DFT results

Crystal	Space group	Case	Method	Remark	Result
reaction Cu(hfac)2* → Cu(hfac)* + hfac* on Al-terminated θ-CuAl2(001) precovered with 2.7 CH3 per nm²	-	1.83 nm² cell, hfac: hexafluoroacetylacetonate	harmonic transition-state theory on rev-vdW-DF2	this method missed its lab check on clean surfaces' barriers; the saddle has no imaginary mode on a rigid slab; the surface itself rearranges; may be too fast, as any rise to the separated fragments isn't counted	base-10 logarithm of the reaction probability per incident gas molecule at 300 °C, if not blocked by the layer 0.0
hydroxylated monoclinic HfO2(-111), with 2.3 terminal OH and 2.3 bridging OH per nm²	-	band of the symmetric N-C stretch of CH3 bonded to N (mixed with the rock of CH3 bonded to N; one mode per cell) at the reacting site after the step O-H* + SiMe2(NMe2)2 → O-SiMe2(NMe2)* + HNMe2, 1.3 nm² cell	r2SCAN+rVV10	such values missed their lab check in r2SCAN+rVV10; the product may have lower forms	harmonic vibrational frequency 909 cm^-1; harmonic frequency of the deuterated isotopologue (D replacing H) 805 cm^-1
Ta	Im-3m	substrate-free layer, 1.87 nm thick, parallel to the (110) plane, d = 8 ML, current parallel to [1-1-1], T = 300 K	r²SCAN	not checked against measurements	Sharvin conductance per unit width with EF shifted by -0.2 eV 35.0 G₀/nm; Sharvin conductance per unit width with EF shifted by -0.1 eV 34.2 G₀/nm; Sharvin conductance per unit width with EF shifted by +0.1 eV 30.4 G₀/nm; Sharvin conductance per unit width with EF shifted by +0.2 eV 29.4 G₀/nm
amorphous SiO2 surface with 4.1 OH groups per nm²	-	band of the antisymmetric Si-O stretch of O bonded to two Si (the lower in wavenumber of 2 such; one mode per cell) at the reacting site after the step O-H* + O-SiCl3* → (O)2SiCl2* + HCl (earlier: SiCl4 binds at O-H and loses Cl as HCl), lateral cell size 1.5 nm²	r2SCAN+rVV10	such values missed their lab check in r2SCAN+rVV10; one small patch, and a learned potential made the glass; the product may have lower forms	harmonic vibrational frequency 976 cm^-1; harmonic frequency of the deuterated isotopologue (D replacing H) 972 cm^-1
diamond cubic Si	Fd-3m	vacancy of Si next to interstitial Cl, net spin 0 μB at charge +1 and 1 μB at charge 0	HISS	may be a broken-symmetry spin state; such values missed their lab check	energy released on relaxing charge state +1 from the equilibrium geometry of charge state 0 to its own 0.29 eV; electron–phonon coupling strength (Huang–Rhys factor) in charge state +1, from the geometry of charge state 0 13; effective mode energy in charge state +1, one-dimensional +1/0 configuration coordinate 22 meV; energy released on relaxing charge state 0 from the equilibrium geometry of charge state +1 to its own 0.21 eV; electron–phonon coupling strength (Huang–Rhys factor) in charge state 0, from the geometry of charge state +1 11; effective mode energy in charge state 0, one-dimensional +1/0 configuration coordinate 19 meV
gas-phase reaction Zn(NEt2)2 + NH3 → Zn(NH2)(NEt2) + HNEt2	-	-	PBE0-D3(BJ)	-	absolute wavenumber of the transition state's imaginary normal mode 1329 cm^-1; r‡(N···H), breaking 1.277 Å; r‡(Zn···N), breaking 2.030 Å; TS N-H bond distance (bond being made) 1.342 Å; TS Zn-N bond distance (bond being made) 2.025 Å
amorphous InGaZnO_x (In/Ga/Zn molar ratio 10/1/1)	-	In atom (with a share of the trapped electrons; neighbours O at 2.20, 2.20, 2.25 and 2.31 Å; nearest metal In at 2.99 Å; 1.68 Å from the defect) at an O vacancy (charge 0; the missing O was bonded to 3 In; nearest metals In at 1.7 Å, In at 2.1 Å, In at 2.1 Å, In at 3.1 Å and In at 3.6 Å)	HSE06 ΔSCF on r2SCAN geometries	not checked against measurements; a learned potential made the glass	EB(In 3d) − ⟨EB(In 3d, defect-free film)⟩ -0.17 eV
HCOO(ads) on Mo(321)	-	simulation cell of 1.11 nm² in the surface plane	RPBE//rev-vdW-DF2	-	adlayer formation energy per adsorbate at 10.8 nm⁻², from H2O(g), CH4(g) and H2(g) 1.86 eV; adlayer formation energy per adsorbate at 11.7 nm⁻², from H2O(g), CH4(g) and H2(g) 2.03 eV
GaN (P63mc) with O on 6.25% of the N sites (2.7×10²¹ cm⁻³)	-	periodic array of neutral dopants, at the undoped r2SCAN lattice, no spin-orbit coupling	r²SCAN	not checked against measurements	electron Fermi energy (EF − Ec) with the donors replaced by host atoms and their electrons compensated by jellium 1.897 eV
polar orthorhombic (Pca21) ZrO2 with Gd on 6.25% of the cation sites, Ce on 3.12% of the cation sites and compensating vacancies on 1.56% of the O sites	-	stress-free, one quasi-random Zr29Gd2CeO63 cell, uniform polarization reversal with oxygen crossing the cation planes, through Pbcm	HSE06 on r2SCAN+rVV10 geometries	not checked against measurements	energy barrier for polarization reversal 157.3 meV per formula unit
O vacancy in amorphous In–Ga–Zn–O with a cation ratio In:Ga:Zn of 3:2:1	-	simulation cell of 174 atoms, sample ID 3	HSE06 (relaxed in HSE06) + transition-state theory with r2SCAN prefactors	a learned potential made the glass; not checked against measurements; corrected for the glass's own relaxation	Ea(D) of the defect (q = +2, 100–400 °C) 1.13 eV; lg(D0 / cm² s⁻¹), charge state +2, Arrhenius fit over 100–400 °C -2.2
amorphous InGaZnO_x (In/Ga/Zn molar ratio 2/3/1)	-	O atom (bonded to 2 Ga and 1 Zn; 3.43 Å from the defect) at interstitial H (charge -1; as H on metal; nearest metals Ga at 1.5 Å, Ga at 1.9 Å, Ga at 3.1 Å, Ga at 3.6 Å and In at 3.8 Å)	LAK on r2SCAN geometries	such values missed their lab check; a learned potential made the glass; usually not the lowest form at this charge; includes a lasting rearrangement of the glass	¹⁷O quadrupolar coupling constant C_Q 4.53 MHz
gaseous ReOCl2	-	name: dichlorooxorhenium	binary-encounter-Bethe (BEB) theory on Hartree-Fock orbitals with an ωB97M-V threshold	not checked against measurements; Hartree-Fock's electronic state may differ from DFT's	⟨σ_ion v⟩ for Maxwellian electrons at kT_e = 2 eV 1.8e-16 m³/s; ⟨σ_ion v⟩ for Maxwellian electrons at kT_e = 3 eV 1.7e-15 m³/s; ⟨σ_ion v⟩ for Maxwellian electrons at kT_e = 5 eV 1.2e-14 m³/s; ⟨σ_ion v⟩ for Maxwellian electrons at kT_e = 10 eV 7.1e-14 m³/s
w-AlN with 16.7% B on the cation sublattice, ordered as complete columns parallel to c	-	stress-free Al40B8N48 supercell, coherent polarization reversal via the layered hexagonal structure	r2SCAN+rVV10	-	Psp (half the switching charge along c) 141.1 μC cm⁻²; mean anion displacement relative to the cations 1.128 Å; path-averaged dynamical charge of the anion -2.98 e
borosilicate glass (Si30B8O72 model, Si:B = 15:4)	-	reaction B-O + H2O → B-OH + H-O of one molecule with one B-O bond, via the lowest-energy TS located among the bonds studied	r2SCAN+rVV10	barely checked against measurements; the glass is a bond-switching model; probably about 0.2 eV too low, to judge by coupled cluster on molecules	reaction barrier measured from the molecule's most stable state beside the bond 0.83 eV
Si adatom on Rh-terminated Pnma Rh2Si(100)	-	unreconstructed surface, lowest-energy termination	r²SCAN	not checked against measurements	effective formation energy (stoichiometric bulk reference, 300 °C) 1.44 eV
polar orthorhombic (Pca21) HfO2 with Ta on 3.12% of the cation sites and N on 1.56% of the anion sites	-	stress-free, one quasi-random Hf31TaO63N cell, uniform polarization reversal through the tetragonal structure	DFT-LDA	the same calculation in r2SCAN+rVV10 missed its lab check; real films switch at far lower fields	homogeneous-switching coercive field from the path's steepest slope, forward 19.0 MV/cm; ideal coercive field from the steepest point of the switching energy profile, backward 19.3 MV/cm
amorphous InGaZnO4 with a surface OH concentration of 6.9 per nm²	-	reaction O-GaMe2* + H2O → O-GaMe(OH)* + CH4 (co-reactant's ligand exchange; following O-H* + GaMe3 → O-GaMe2* + CH4; the grafted Ga is bonded to two O of the surface), 1.16 nm² slab cell	r2SCAN+rVV10	one patch of a glass that a learned potential made; other bonds change too	q_Bader of the reacting Ga atom at the TS 1.64 e; q_Bader of the reacting C atom at the TS -0.44 e; q_Bader of the reacting O atom at the TS -1.22 e; q_Bader of the reacting H atom at the TS 0.42 e
F-covered RuAl(110) (1.0 F/nm² on the terrace)	-	etch step *AlF2 + *F → AlF3(g) (the Al is an adatom, and takes F from the terrace), lateral cell area of 1.00 nm²	rev-vdW-DF2//r2SCAN+rVV10	not checked against measurements; its electronic state is in doubt; r2SCAN+rVV10's magnetism here may be an artefact	activation barrier 0.19 eV; reverse reaction barrier with the products still adsorbed 0.65 eV; effective activation energy Ea,eff (largest uphill climb from any state to a later one, desorption included) 1.63 eV
fragmentation of NbH into niobium and hydrogen atoms in the vapor phase	-	-	r2SCAN-D4//ωB97X-D3(BJ)	not checked against measurements	energy required to break the bond at T = 0 K 2.60 eV
a-Si3N4 with coverages of 4.3 nm⁻² for F and 4.3 nm⁻² for NH	-	etch step (*N)2SiF2 + HCl(g) → (*N)SiClF2 + *NH (HCl breaking the Si-N back bond; once the site has reacted with 1 HF), Si center, neighbors before reaction F (1.58 Å), F (1.58 Å), N (1.72 Å) and N (1.74 Å), scission of the 1.72 Å bond, 1.16 nm² cell	transition-state theory on rev-vdW-DF2//r2SCAN+rVV10	r2SCAN+rVV10 missed its lab check on barriers; its edge-sharing tetrahedra may be unusually reactive; one patch of a glass that a learned potential made; one site of one small amorphous model; the surface is metastable, as it has a lower form	log10 of the reaction rate per free site in s⁻¹ from the gas phase at 1 Torr and 25 °C -11.0; log10 of the reaction rate per free site in s⁻¹ from the gas phase at 1 Torr and 250 °C -5.3; log10 of the reaction rate per free site in s⁻¹ from the gas phase at 1 Torr and 600 °C -2.3; log10 of the rate constant in s⁻¹ for reaction from the adsorbed state at 25 °C -6.1; log10 of the rate constant in s⁻¹ for reaction from the adsorbed state at 250 °C 1.6; log10 of the rate constant in s⁻¹ for reaction from the adsorbed state at 600 °C 5.6
beryllium-doped TiO2 anatase with interstitial hydrogen (1 Be in place of Ti and 2 H_int in 16 formula units)	-	lowest-energy configuration in the search, zero-stress geometry, symmetry P1, a ≤ b along the parent anatase axes, single-domain crystal at constant strain, 0 K	r2SCAN+rVV10 with PBEsol's Born charges and ε∞	this method missed its lab check	isotropic average of the static dielectric tensor 44.7; static relative permittivity along the a axis 50.0; static relative permittivity along the b axis 58.7; static εr along c 25.4
reaction Zn(C2H5)(acac)* → Zn(acac)* + C2H5* on Ru(0001)	-	acac: acetylacetonate	rev-vdW-DF2	-	d(Zn–C) at the transition state for the bond being cleaved 2.30 Å; rigid-slab imaginary frequency at the first-order saddle point, given as a positive number 140 cm^-1; net atomic Bader charges summed over the adsorbate in the transition state -0.26 e; ZPE correction to the forward barrier -0.03 eV
zinc blende Ge0.5Si0.5	-	Ag_{Ge} center	HSE	unreliable, as a larger cell changes the relaxation energy greatly	mean energy of the phonons coupled to electron capture by a center of charge 0 32 meV
h-BN	-	P_{B} center, at the chemical-potential limit giving the lowest formation energy, Δμ(P) = 0 eV, Δμ(B) = -1.77 eV (elemental references)	r2SCAN+rVV10 with HSE06 band edges	not checked against measurements	ΔEf(q = +1) with the Fermi energy at the VBM 0.28 eV; ΔEf(q = 0) with the Fermi energy at the VBM 1.96 eV; defect formation energy with EF halfway between the VBM and CBM 1.96 eV
non-crystalline In-Ga oxide of metal composition In:Ga = 3:1	-	In atom (bonded to 4 O at 2.01 to 2.18 Å), no defects, quench #2	HSE06 on r2SCAN geometries	such values missed their lab check, which had only other elements; a learned potential made the glass	¹¹⁵In quadrupolar coupling constant C_Q -345 MHz
RuCp2 adsorbed on hydroxylated wurtzite ZnO(10-10), with 3.0 terminal OH, 3.0 bridging OH and 3.0 H2O per nm²	-	adsorbed without dissociation, 0.75/nm²	rev-vdW-DF2//r2SCAN+rVV10	not checked against measurements	adsorption energy (negative if bound) -0.55 eV
alpha-ZrSb2	-	r2SCAN-relaxed structure, c < a < b	r2SCAN + spin-orbit coupling + Boltzmann transport with a constant mean free path	not checked against measurements	orbital contribution to the transverse MR ratio (3-axis avg., B·λ = 100 T·nm) 3.3 %; orbital contribution to the transverse MR ratio (3-axis avg., B·λ = 1000 T·nm) 90 %; ordinary (orbital) longitudinal magnetoresistance averaged over three axes at a field–mean-free-path product of 100 T nm 0.75 %; ordinary (orbital) longitudinal magnetoresistance averaged over three axes at a field–mean-free-path product of 1000 T nm 10 %
NbAs	I41md	freestanding 0.61-nm-diameter nanowire oriented along the [110] direction, wire stoichiometry Nb4As4, 8 atoms in the 1D unit cell	RPBE on rescaled r2SCAN geometries	not checked against measurements; partly reconstructed from the ideal cut	formation energy per atom relative to the parent bulk crystal at 0 K 0.515 eV per atom; excess energy per unit nominal surface area at 0 K 0.70 J m⁻²
single Cr atom on a freestanding h-BN monolayer with a tetravacancy made by removing one nitrogen atom and its three nearest neighbours	-	adatom at its adsorption site, supercell with 68 sheet atoms	r2SCAN+rVV10	-	top filled electronic level, measured from the vacuum level on the side where the atom sits -5.85 eV; E_LUMO − E_vac (atom side) -5.45 eV
Ru(η5-C5H5)2 adsorbed on clean W(110)	-	adsorbed without dissociation, 0.88/nm²	vdW-DF2	the same calculation in r2SCAN+rVV10 missed its lab check; partly dissociated, with a bond stretched by over 18%	adsorption energy (negative if bound) -2.23 eV
gas-phase ligand exchange Si(CH3)3(N(CH3)2) + AlCl3 → SiCl(CH3)3 + Al(N(CH3)2)Cl2	-	-	r2SCAN-D4//ωB97X-D3(BJ)	not checked against measurements; the saddle lies below the separated products	ΔH‡ (298 K, singlet path, vs. separated reactants) -14.0 kJ mol⁻¹